- FePtP₆ [C2/m], temperature: 1600: PET-MAD, by classical dynamics at 300 K linear thermal expansion at 300 K in dynamics under a universal potential 6.5 10⁻⁶/K
- monoclinic ZrO₂, temperature: 1000: PET-MAD, by classical dynamics at 300 K linear thermal expansion at 300 K in dynamics under a universal potential 8.3 10⁻⁶/K